Calculated properties

r²SCAN gives a phosphorus substitutional on oxygen in tetragonal LuSb2O4Cl [#123] (1 out of 16) (remark: doubtful: the cells may differ in a second way, such as a distortion that only some of them made, so their differences needn't come from the stated change) a calculated maximum bandgap in the neighbourhood of the Fermi energy of 1.381 eV and a calculated gap between the highest occupied and lowest unoccupied levels of 0.894 eV.